Task: estimate the r2SCAN+rVV10 result for N2O adsorbed on the clean Cu(111) surface (molecularly adsorbed at 1.14 per nm²) (remark: at best metastable, as a reacted form is lower in r2SCAN+rVV10).
Answer: shortest adsorbate-surface O(ads)···Cu(surf) contact (non-bonded) 3.03 Å, largest change in N–O bond distance upon adsorption 0.002 Å and largest-magnitude change in N-N bond length on adsorption (signed) 0.001 Å